Computed values

## amorphous Ga-Zn oxide (Ga:Zn = 1:2), O atom (neighbours Ga at 1.84 Å (which has 4 O), Zn at 1.91 Å (3 O), Zn at 1.92 Å (4 O); 3.41 Å from the defect) at an O vacancy (charge +2; the missing O was bonded to 1 Ga and 3 Zn; nearest metals Zn at 2.3 Å, Zn at 2.8 Å, Zn at 3.3 Å, Zn at 3.3 Å and Zn at 3.6 Å)
HSE06 on r²SCAN geometries results
remark: such values missed their lab check; a learned potential made the glass; includes a lasting rearrangement of the glass
quadrupole coupling C_Q of ¹⁷O: 5.34 MHz
field-gradient asymmetry η: 0.32

## NiSi (Pnma), free-standing 1.11 nm thick (001) film, 16 atomic layers, both faces Si-terminated and cut 0.59 Å above the next Ni layer, with 5.9 H atoms/nm² adsorbed in an ordered layer on the top face
PBEsol on rescaled r²SCAN geometries results
density of states at the Fermi level (per atom of the conductor): 0.377 states/(eV atom)